Simulation summary

MgHg2Hf3Ti3Ag3 (Cmm2), +1% uniaxial strain along [010], other dimensions held | HSE06 hybrid DFT | theoretical band gap: 0.00 eV
Ag2Li2TiS4 (I-42m) | DFT (PBEsol) | theoretical band gap: 1.72 eV